r2SCAN run on monoclinic CuYSe2 [P2/m] finished: E_above_hull = 7 meV per atom, E_coh = 4.69 eV/atom, density = 5.57 g/cm³ [experiment: CuYSe2 (trigonal, P-3): density 5.57 g/cm³ (X-ray)]
HSE06 run on NaCa4AgSn2 [R-3m] finished: theoretical band gap in the presence of spin-orbit coupling = 0.00 eV